{"compound": "monoclinic O4RhV", "space_group": "#13", "system": "treated as non-magnetic", "method": "r2SCAN+U", "formation energy per atom [eV per atom]": -1.75}
{"compound": "orthorhombic O4PtTi", "space_group": "#65", "method": "r2SCANh", "formation energy per atom [eV per atom]": -1.98}